TiMoRu3Co3 (P-4m2) by HSE06 -> calculated band gap 0.00 eV
L12-ordered Fe3Pt, +1.5% (111) biaxial strain by HSE06 -> calculated band gap 0.00 eV
Ag2ScInS4 (I-4), +2.4% shear, axes [001] and [100] by PBEsol -> calculated band gap 1.44 eV
Sc3AlN4 (I4/mmm) by HSE06 -> calculated band gap 1.40 eV
K2V2Br5Cl (Amm2), in the unit cell of Rb2V2Br5Cl by r2SCAN+rVV10 -> calculated band gap 1.50 eV
KLaSTe (R3m) by HSE06 -> calculated band gap 2.38 eV
Ta2V3 (Fmmm) by HSE12s -> calculated band gap 0.00 eV
ZrTiTe4 (P2/m), +3.6% shear, axes [010] and [100] by HSE06+D3(BJ) -> calculated band gap 0.00 eV
Ti3NbGa2N2 (P3m1) by AM05 -> calculated band gap 0.00 eV
AgIn2PSe2 (I-4m2) by LDA -> calculated band gap 0.00 eV
TiV2TaC4 (Pmm2) by WC -> calculated band gap 0.00 eV
BaSi6N8O (Imm2) by B3LYP -> calculated band gap 6.06 eV
Ca4SSe3 (Cmmm), -3.6% (001) biaxial strain by DD-RSH-CAM -> calculated band gap 3.32 eV
V3Zn6Al2Ga (C2/m), at 8 GPa by BEEF-vdW -> calculated band gap 0.00 eV
Li3LuBr6 (R3) by r2SCAN -> calculated band gap 5.02 eV
WRu3Co2 (P-6m2) by r2SCAN+rVV10 -> calculated band gap 0.00 eV
GaAlN2 (P-4m2), at 10 GPa by M05 -> calculated band gap 5.34 eV
TaGeSi (Fdd2) by r2SCAN+rVV10 -> calculated band gap 0.00 eV [experiment: TaGeSi (phase not stated): band gap 0 eV (metallic, no gap)]
In2GaSb3 (Imm2) by M06-SX -> calculated band gap 0.43 eV
Zr2SSeTe2 (P3m1), +0.8% uniaxial strain along [11-20] by LDA -> calculated band gap 0.00 eV
TiVO4 (Pnc2) by PBEsol -> calculated band gap 0.00 eV
CoCu5 (P2/m) by HSE06 -> calculated band gap 0.00 eV
SnSi3 (P3m1) by GW (G₀W₀@r2SCAN) -> calculated band gap 0.51 eV
Ga3AlPAs3 (Pmm2), +3% (001) biaxial strain, out-of-plane dimension fixed by MS2 -> calculated band gap 1.05 eV
SbRhF6 (R-3) by PBEsol+SOC -> calculated band gap 1.19 eV
RbKO (R-3m) by DD-r2SCANH -> calculated band gap 4.08 eV
La3Bi2Te (Immm) by PBEsol -> calculated band gap 0.00 eV
InGa5BP7 (R3m), in the unit cell of InGa5BAs7 by HSE12s -> calculated band gap 0.61 eV
YGa3N4 (I-42m) by HSE06 -> calculated band gap 2.91 eV
Ba4RhAsBr2 (P2/m) by evGW@r2SCAN -> calculated band gap 1.52 eV
CsRbPbBrI3 (Imm2) by PBE0 -> calculated band gap 2.96 eV
phenacite-type Ge3N4 by GW (G₀W₀@r2SCAN) -> calculated band gap 4.11 eV